Simulation summary

crystal; space group; case; functional; remark; result
LaV0.75Cr0.25O3; Pnma; randomly mixed alloy; r2SCAN+U; -; atomic volume 12.1 Å³ per atom
SrZrO3; Pnma; Zr on Sr's site, in the growth that favours it most; r2SCAN with HSE06 band edges; further charges may be stable; "formation energy E_f of the defect with charge +2 for a Fermi level at the top of the valence band -7.34 eV; formation energy E_f of the defect with charge +1 for a Fermi level at the top of the valence band -2.60 eV"